With rev-vdW-DF2, we obtain for BHOC(CF3)(CHC(CF3)(O))/Rh(100) (remark: some starts fell apart, so it may be short-lived) a longest O-C bond length within the adsorbate of 1.45 Å, a longest C-C bond length within the adsorbate of 1.54 Å and a longest C-F bond length within the adsorbate of 1.36 Å.